{"compound": "gas-phase ligand exchange Mo((CH3)3CN)2Cl2 + SiH3N(CH3)2 → Mo((CH3)3CN)2(N(CH3)2)Cl + SiH3Cl", "method": "transition-state theory with Eckart tunneling on ωB97M-V//ωB97X-D3(BJ)", "remark": "not checked against measurements", "log10 of the rate constant in cm³ molecule⁻¹ s⁻¹ (100 °C, high-pressure limit)": -18.3, "log10 of the rate constant in cm³ molecule⁻¹ s⁻¹ (200 °C, high-pressure limit)": -17.9, "log10 of the rate constant in cm³ molecule⁻¹ s⁻¹ (300 °C, high-pressure limit)": -17.6, "log10 of the rate constant in cm³ molecule⁻¹ s⁻¹ (400 °C, high-pressure limit)": -17.3}
{"compound": "low quartz (silicon(IV) oxide)", "system": "phosphorus-hydrogen pair (P_Si–H_i), spin-polarized, total moment 1 μB at charge state +1 and 0 μB at charge state 0, not the lowest-energy structure but a metastable one at charge state 0", "method": "HISS", "remark": "it has rearranged away from the named sites; one charge is never the lowest (negative U); such values missed their lab check", "relaxation energy (charge +1, from the geometry of charge 0) [eV]": 1.93, "relaxation energy (charge 0, from the geometry of charge +1) [eV]": 2.17}
{"compound": "pristine (110) facet of Mo", "system": "ordered monolayer of the carboxylic acid C7H5F9O2 (R-COOH → RCOO* + ½ H2, R = 1H,1H,2H,2H-perfluorohexyl), grafting density 2.38 molecules/nm², 1 per simulation cell", "method": "rev-vdW-DF2", "remark": "not checked against measurements", "work function of the uncoated surface [eV]": 4.83}
{"compound": "4H-carborundum", "space_group": "P6_3mc, hexagonal", "system": "titanium dopant on a carbon site, 4H, Ti_C(h), off-center and interstitial-plus-vacancy-like, charge +1, 1 unpaired electron, [Ti_C] = 1e20 cm⁻³, free-carrier scattering not included, direction-averaged value", "method": "PBEsol (partly with r²SCAN force constants) + T-matrix and Boltzmann transport", "remark": "the same calculation in r2SCAN missed its lab check on dopants that give free carriers; the defect's scattering is probably a little low; leaves out scattering by the defect's spin or reorientation; from a small supercell, whose images affect the defect strongly", "reduction of the lattice thermal conductivity at 300 K [%]": 65, "added thermal resistivity at 300 K [m K/kW]": 4.5}
{"compound": "reaction AlH2(hfac)* → AlH(hfac)* + H* on Al/Cu-terminated θ-CuAl2(101)", "system": "hfac: hexafluoroacetylacetonate", "method": "optB88-vdW//rev-vdW-DF2", "remark": "the same calculation in rev-vdW-DF2 missed its lab check; the barrier may be too low, as DFT didn't follow the whole path", "activation barrier from the adsorbed reactant [eV]": 0.48, "energy of the transition state relative to the gas-phase reactant [eV]": -1.69}
{"compound": "monoclinic ZrO2, space group P21/c, with Mg on 3.12% and Mo on 3.12% of cation sites", "system": "no applied stress, one SQS realization with cell contents Zr30MgMoO64", "method": "HSE06 on r²SCAN+rVV10 geometries", "remark": "not checked against measurements", "highest filled level relative to the polar Pca21 phase's (aligned at the anions) [eV]": -0.02, "lowest empty level relative to the polar Pca21 phase's (aligned at the anions) [eV]": -0.09}
{"compound": "gas-phase ion-pair formation e⁻ + GaMe2(iBu) → GaMe2⁻ + iBu⁺ (rearranged) + e⁻", "method": "CCSD(T)//ωB97X-D3(BJ)", "remark": "not checked against measurements", "thermochemical threshold energy at 0 K [eV]": 8.72}
{"compound": "monoclinic hafnium(IV) oxide", "system": "barium dopant on a hafnium site", "method": "HSE06", "remark": "the host's gap may be too narrow", "transition level above valence band (0/-2) [eV]": 1.55, "transition level below conduction band (0/-2) [eV]": 4.17}
{"compound": "bare wurtzite ZnO(10-10)", "system": "ordered monolayer of the carboxylic acid C19H38O2 (R-COOH → RCOO* + H*, R = octadecyl, H* on a surface anion), 3.98 molecules per nm², 2 per cell", "method": "rev-vdW-DF2", "remark": "this kind of calculation missed its lab check; such tilts were far too large", "mean tilt of the tails from the surface normal [degrees]": 46.5}
{"compound": "bare GaP(110)", "system": "etch step (*P)2(*PH)GaCl → the surface without it + GaCl(g) (GaCl leaving; once the site has reacted with 1 HCl), 1.25 nm² cell", "method": "r²SCAN+rVV10", "remark": "a structure isn't fully relaxed; it's only for a move to another site; its electronic state is in doubt; the saddle may be that of another motion", "zero-point correction to the activation barrier [eV]": -0.07}
{"compound": "individual Ge adatom on the (2×1) reconstruction of Si(100) with all dimer atoms singly Cl-terminated", "method": "r²SCAN+rVV10", "remark": "not checked against measurements; a lower site may have been missed; the adatom is metastable, as it's lower once it enters or rearranges the surface", "adsorption energy from the free atom (negative if bound) [eV]": -1.721}
{"compound": "zinc-blende GaAs", "space_group": "F-43m", "system": "Ga on As's site next to a vacancy of As, net spin 0 μB at charge +1 and 1 μB at charge 0, in a metastable form at charge 0", "method": "HSE06", "transition level above valence band (+1/0) [eV]": 0.50, "transition level below conduction band (+1/0) [eV]": 0.85}
{"compound": "single W adatom on monolayer h-BN under 3% of biaxial tension", "method": "rev-vdW-DF2", "remark": "the same calculation in r2SCAN+rVV10 missed its lab check on barriers; the saddle is unconfirmed; assumes that the spin changes freely along the path; functionals disagree on its spin", "hopping diffusion barrier in the easiest direction [eV]": 0.108}
{"compound": "non-crystalline Ga-Zn oxide of metal composition Ga:Zn = 1:2", "system": "O atom (bonded to 2 Ga and 1 Zn; 2.92 Å from the defect) at interstitial H (charge -1; as H on metal; nearest metals Zn at 1.6 Å, Zn at 1.7 Å, Ga at 2.5 Å, Zn at 2.9 Å and Zn at 2.9 Å)", "method": "LAK on r²SCAN geometries", "remark": "such values missed their lab check; a learned potential made the glass; usually not the lowest form at this charge; includes a lasting rearrangement of the glass", "quadrupole coupling C_Q of ¹⁷O [MHz]": 4.98}
{"compound": "Co(CO)3(NO)* ⟶ Co(CO)2(NO)* + CO* on Co/Si-terminated CoSi(100) with an H areal density of 12.8 atoms per nm²", "system": "slab cell with a surface area of 1.17 nm²", "method": "harmonic transition-state theory on rev-vdW-DF2", "remark": "this method missed its lab check on clean surfaces' barriers; the layer rearranges into a higher form than its reference, and a lower one may exist; an adsorbed state may be short-lived; it may split as it lands; the barrier may be far too high, as the top wasn't joined to the reactant; no saddle, as the path falls straight to the products; may be too fast, as any rise to the separated fragments isn't counted", "log10 of the forward rate constant in s⁻¹ (200 °C)": 9.8, "log10 of the forward rate constant in s⁻¹ (300 °C)": 10.2, "log10 of the forward rate constant in s⁻¹ (400 °C)": 10.6}
{"compound": "amorphous Ru80P20 with one Ru atom replaced by Au", "system": "mean of the per-site values", "method": "PBEsol on r²SCAN geometries", "remark": "not checked against measurements; a learned potential made the glass; sites were chosen for an easy hop of the host's atom", "binding energy to a neighbouring Ru vacancy (positive if they attract) [eV]": 0.44, "barrier to hop into a neighbouring Ru vacancy [eV]": 0.62}
{"compound": "Ge(100)-(2×1) with every dimer capped by one OH and one H, the OH groups aligned on one side of the row", "system": "N atom (in C8H25HfN4; bonded to H, 2 C and Hf) of reacted Hf(NMe2)4 (turned into C8H26HfN4O (with H2O from the slab, on Ge and O)), at a coverage of 0.78/nm²", "method": "PBEsol ΔSCF on r²SCAN+rVV10 geometries", "remark": "its lab check passed, but had no case like this; other products may be lower", "core-level N 1s binding energy (from the vacuum level of the adsorbate-free surface, calibrated to one measured line) [eV]": 404.64}
{"compound": "Mo(HI)(NH)I2* → Mo(NH)I2* + HI* on the Mo/N-terminated β-Mo2N(001) surface", "method": "rev-vdW-DF2", "remark": "the path may not begin at the reactant's pose", "Mo-I distance in the transition state (breaking bond) [Å]": 3.41, "magnitude of the transition state's imaginary frequency (rigid slab) [cm-1]": 42, "net Bader charge on the adsorbate in the transition state [e]": -1.16, "zero-point correction to the forward barrier [eV]": -0.02}
{"compound": "Mg-doped polar orthorhombic (Pca2_1) ZrO2 with Mg on 3.12% of cation sites, compensating vacancies on 1.56% and uncompensated vacancies on 1.56% of the O sites", "system": "stress-free, one Zr31MgO62 SQS, monodomain, 1 = long axis, 3 = polarization direction with fluorite as the nonpolar reference", "method": "r²SCAN+rVV10", "remark": "not checked against measurements", "elastic constant C11 [GPa]": 354, "elastic constant C22 [GPa]": 368, "elastic constant C33 [GPa]": 364, "elastic constant C23 [GPa]": 123, "elastic constant C13 [GPa]": 109, "elastic constant C12 [GPa]": 140}
{"compound": "wurtzite-type ZnO with beryllium substituted on 8.33% of the cation sites", "system": "(0001) film with εxx = εyy = -2% in the film plane, one Zn44Be4O48 SQS supercell, all dipoles reversed together via the layered hexagonal structure", "method": "PBEsol", "remark": "not checked against measurements", "switching barrier [meV per formula unit]": 309.7, "energy of the reversed state relative to the start, with the dopants left in place [meV per formula unit]": 0.1, "spontaneous polarization (half the charge switched along c) [μC/cm²]": 96.7}
{"compound": "non-crystalline In–Ga–Zn oxide with [In]:[Ga]:[Zn] = 3:1:1", "system": "O atom (bonded to 3 In; 2.80 Å from the defect) at an O vacancy holding two H (charge 0; as two H on metals; the missing O was bonded to 1 In and 2 Ga; nearest metals Ga at 2.0 Å, Ga at 2.2 Å, In at 2.7 Å, In at 3.4 Å and In at 3.6 Å)", "method": "r²SCAN", "remark": "not checked against measurements; a learned potential made the glass; with the core hole its sign may differ", "initial-state O 1s binding-energy shift (relative to its element's mean in the defect-free film) [eV]": -0.59, "initial-state O 1s binding-energy shift (relative to the same atom without the defect) [eV]": 0.09}
{"compound": "(0001) surface of AlN with an F : top-Al ratio of 3 : 4", "system": "reaction Al(OCH3)2* + F* + CH3OH(g) → Al(OCH3)3* + HF(g) at a top Al atom (originally bonded to 3 N and 3 F), 1.33 nm² slab cell", "method": "RPBE//r²SCAN+rVV10", "remark": "not checked against measurements; a state may be metastable; the polar slab has an unscreened field", "reaction energy of the ligand's uptake [eV]": 0.52}
{"compound": "wurtzite gallium mononitride", "system": "iridium at an interstitial site, charge +2, spin 1/2, about Cs symmetry, nucleus: Ga with 4 N at 1.90 to 1.92 Å, 3.49 Å from the atom with the most spin", "method": "HSE06", "remark": "this charge is never the stable one; the isotropic part lacks core polarization", "principal ⁶⁹Ga hyperfine value (smallest in size) [MHz]": -2.95, "principal ⁶⁹Ga hyperfine value (middle in size) [MHz]": -5.05, "principal ⁶⁹Ga hyperfine value (largest in size) [MHz]": 13.4}
{"compound": "tetragonal titanium monoaluminide", "space_group": "P4/mmm, tetragonal", "system": "Cl randomly substituted for Al, 5.9 defects per 100 lattice sites, i.e. 12% of the Al sublattice", "method": "PBEsol", "remark": "many defects may have changed form on relaxing", "root-mean-square displacement of the atoms from their lattice sites [Å]": 0.24, "largest principal strain against the perfect crystal at equal volume (in any cell, uncertain by up to 2 points) [%]": 0.8}
{"compound": "the gas-phase protolysis VCl4 + H2O2 → V(OOH)Cl3 + HCl", "method": "ωB97X-D3(BJ)", "V-Cl distance (reacting bond in the first reactant) [Å]": 2.12, "V-Cl Mayer bond order (reacting bond in the first reactant)": 1.20, "Hirshfeld charge on the V in the first reactant [e]": 0.34, "H-O distance (reacting bond in the second reactant) [Å]": 0.97, "H-O Mayer bond order (reacting bond in the second reactant)": 0.98}
{"compound": "AlAs (F-43m) with C on 1.56% of the Al sites (3.4×10²⁰ cm⁻³)", "system": "periodic array of neutral dopants, at the undoped r2SCAN lattice, no spin-orbit coupling", "method": "r²SCAN", "remark": "not checked against measurements", "calculated band gap of the undoped host [eV]": 1.808}
{"compound": "amorphous In-Ga oxide (In:Ga = 1:5)", "system": "O atom (neighbours Ga at 1.87 Å (which has 3 O), In at 2.13 Å (5 O), Ga at 2.15 Å (5 O), In at 2.23 Å (5 O); 3.27 Å from the defect) at an O vacancy holding one H (charge 0; as H on metal; the missing O was bonded to 1 In and 2 Ga; nearest metals Ga at 1.7 Å, In at 1.9 Å, Ga at 2.3 Å, Ga at 3.3 Å and In at 3.4 Å)", "method": "HSE06 on r²SCAN geometries", "remark": "not checked against measurements; a learned potential made the glass; this form is never the stable one in HSE06", "isotropic ¹⁷O hyperfine coupling [MHz]": -78.0, "principal ¹⁷O hyperfine value (smallest in size) [MHz]": -65.0, "principal ¹⁷O hyperfine value (middle in size) [MHz]": -66.0, "principal ¹⁷O hyperfine value (largest in size) [MHz]": -102}
{"compound": "cubic carbon", "space_group": "Fd-3m, cubic", "system": "90° Shockley partial dislocation with an Li interstitial, Burgers vector 1/6⟨112⟩, line along ⟨110⟩, glide plane (111), core structure: glide set, with the double-period reconstruction, one defect per 10.1 Å of line", "method": "r²SCAN", "remark": "this method missed its lab check in Si", "binding energy to the dislocation (positive if they attract, charge +1) [eV]": 2.44}
{"compound": "MgZnO2 in space group Pmc2₁ doped to 1.3×10²¹ cm⁻³ with Zr on the Mg sublattice (6.25% of sites)", "system": "ordered alloy, periodic dopants in charge state q = 0, undoped lattice parameters from r2SCAN, w/o SOC", "method": "HSE06 on r²SCAN geometries", "remark": "not checked against measurements", "mean energy of the lowest Zr d level in the conduction band (above the valence band edge) [eV]": 6.26, "bottom of the lowest Zr d level in the conduction band (above the valence band edge) [eV]": 6.07, "top of the lowest Zr d level in the conduction band (above the valence band edge) [eV]": 6.31, "filling of the lowest Zr d level in the conduction band [%]": 0.0, "share on Zr of the lowest Zr d level in the conduction band [%]": 68}
{"compound": "cubic Y2O3", "space_group": "Ia-3", "system": "Cl on O's site, charge 0, spin 1/2, about C1 symmetry, nucleus: Y with 6 O at 2.23 to 2.37 Å, 3.54 Å from the atom with the most spin", "method": "DD-PBE0 on HSE06 geometries", "net spin on the atom (in its Voronoi cell) [electrons]": 0.140}
{"compound": "zinc blende Ge0.5Si0.5", "space_group": "F-43m, cubic", "system": "zinc at an interstitial site, modeled as ordered, uncharged defect", "method": "HSE06 (partly with r²SCAN force constants) + T-matrix", "remark": "not checked against measurements; from a small supercell, whose images affect the defect strongly; the real, disordered material conducts heat much less well", "lowest resonant phonon-scattering frequency (sharp or broad, from the scattering phase shifts) [THz]": 2.3}
{"compound": "non-crystalline In–Ga–Zn oxide with [In]:[Ga]:[Zn] = 5:1:6", "system": "O atom (bonded to 2 In, 1 Ga and 1 Zn; 3.94 Å from the defect) at an O vacancy with one H 2.7 Å away (charge -1; as H on metal; the missing O was bonded to 1 In and 3 Zn; the metals nearest to the vacant site are Zn at 1.6 Å, Zn at 1.8 Å, In at 2.0 Å, Zn at 2.2 Å and Zn at 3.1 Å)", "method": "HSE06 on r²SCAN geometries", "remark": "such values missed their lab check; a learned potential made the glass; it may ionize in a larger cell; metals trap two of the electrons, and in HSE06 such forms are almost never as stable as charge +1", "quadrupole coupling C_Q of ¹⁷O [MHz]": 3.39}